Calculated properties

1. 4H-carborundum, pair made of fluorine at an interstitial site and magnesium on the silicon site, 4H polytype, charge state +1, S = 1, at the quasi-cubic Si site, approximately Cs symmetry: PBEsol on HSE06 geometries net unpaired spin on all carbon atoms combined 1.74 electrons, net unpaired spin on all fluorine atoms combined 0.04 electrons, net unpaired spin on all magnesium atoms combined 0.08 electrons, net unpaired spin on all silicon atoms combined 0.14 electrons